Calculated properties

Crystal & Case & Theory & Remark & non-dissociative adsorption energy (negative if bound) [eV] \\
\hline
methylated a-SiO$_2$ representing SiOCH, with surface densities of 2.8 nm⁻² for Si-CH$_3$ and 1.4 nm⁻² for OH & RuO4 adsorbed on a full inhibitor layer of 1,3-dimethylimidazol-2-ylidene (bound by IMe + H* → C5H9N2*; 0.7 per nm²), in-plane cell area 1.45 nm² & HSE06-D3(BJ)//r2SCAN+rVV10 & not checked against measurements; one patch of a glass that a learned potential made; the slab may have a lower form & -0.48 \\